DFT results

Formula, Space group, System, Theory, Remark, Result
FeInIr2, "Fm-3m, cubic", -, SOGGA, -, total magnetic moment per atom 1.08 μB per atom
Mo3S5Se, "P3m1, trigonal", -, r2SCAN+D3(BJ), -, hole effective mass m_h* harmonically averaged over directions 0.847 m0
F6FeMn, "R-3, rhombohedral", -, r2SCAN, not the ground state; without LO-TO splitting, maximum zone-center phonon frequency (no LO-TO splitting) 591 cm^-1
Pb5S2Se2Te, "C2/m, monoclinic", -, r2SCAN, -, average volume per atom 29.5 Å3/atom
HgLi2S2Se2Sn, "Fmm2, orthorhombic", -, revTPSS, -, formation enthalpy -0.75 eV/atom
Co2NbRu, "Amm2, orthorhombic", -, r2SCAN, -, formation enthalpy -0.02 eV/atom
Ba3FeO6Sb2, "P-3m1, trigonal", -, r2SCAN, -, average volume per atom 17.1 Å3/atom
C6H2B2Cl2O4, "P-1, triclinic", -, HSE06+D3, -, theoretical energy band gap 4.59 eV
CaO2PbS2Zn2, "P3m1, trigonal", -, B3LYP, -, theoretical smallest valence-to-conduction band gap at the same k-point 3.773 eV
Ag2GeSe8SiSn2, "C2, monoclinic", "under biaxial strain of -3% in the (010) plane, other dimensions fixed", CHGNet 0.3.0 (machine-learned potential), doubtful: it relaxed to a cell whose proportions differ from the given one's by over 8%, energy relative to the unstrained structure 6.042 meV/atom; mean in-plane stress σ_∥ (positive = tensile) -1.280 GPa
Ba4Pt, Pm-3m, +0.75% biaxial strain in the (001) plane, HSE06, -, theoretical energy band gap 0.00 eV
Ba2BiN6Sc, "P4/mmm, tetragonal", +0.8% axial strain in the [110] direction, r2SCAN+SOC, -, D(E) averaged from about 0.2 eV below to about 0.2 eV above E_F 1.053 states/eV per atom; energy relative to the unstrained structure 0.140 meV/atom; uniaxial normal stress (compression negative) 0.412 GPa
C2HgN2, "I-42d, tetragonal", -, optB86b-vdW, -, theoretical energy band gap 4.73 eV
FeNi2PdPt4, "Pm, monoclinic", -, EAM (force field), -, lowest zone-center optical phonon frequency (negative if imaginary) 48.34 cm^-1
Fe6Ge3SiW2, "I4mm, tetragonal", -1.2% (001) biaxial strain, PBEsol, -, average volume per atom 11.5 Å3/atom
sulvanite-type Cu3Se4V, -, P-43m before relaxation, HSE06, -, theoretical energy band gap 1.76 eV